Calculated properties

Q: What does GGA-PBEsol give for manganese on the cobalt site (Mn_Co) (site 3 of 5) in RuCo5Ni4 [#6] (x_Mn = 10%)?
A: The average DOS within approximately ±0.4 eV of the Fermi level is 1.188 states/eV per atom, the spin polarization P close to the Fermi level is -16.94 %, the cell spin magnetic moment is 22.91 μ_B and the highest spin moment of any atom is 2.601 μ_B.

Q: What does r2SCAN+SOC give for dizirconium carbide [#164]?
A: The average DOS within approximately ±0.4 eV of the Fermi level is 0.737 states/eV per atom.

Q: What does PET-OMat-S (machine-learned potential) give for Sc3HfC2S2 [#156]?
A: The ΔE_f is -1.37 eV atom⁻¹.

Task: estimate the HSE06+D3 result for Hf3TiS6Se2 [Cm].
Answer: a-axis length 13.65 Å, b-axis lattice constant 3.597 Å, c 12.44 Å, crystal density 5.689 g/cm3, mean NN distance 2.504 Å and ∠(a, c) of the conventional cell 116.8 degrees

Task: estimate the PBEsol+DMFT result for Fe2SSe [#99].
Answer: maximum long-time d-shell magnetic moment in the paramagnetic phase 0.347 μ_B, largest instantaneous d-electron local moment 1.840 μ_B and QP mass enhancement 1.551

Q: What does DFT-LDA give for Mg3Au2Zn2 (110) [#65] (11.9-Å-thick slab)?
A: The average DOS within approximately ±0.2 eV of the Fermi level is 0.370 states/eV per atom.

Task: estimate the WC result for the (110) surface of BaCa2Mg [P4/mmm] (8.3 Å film).
Answer: WF 2.52 eV

Task: estimate the GGA-PBEsol result for neutral lithium at an interstitial site (Li_i) in Cd2HgZn3S6 [#156] (36-atom host supercell, chemical potentials taken from the elemental phases) (remark: doubtful).
Answer: E_f -0.12 eV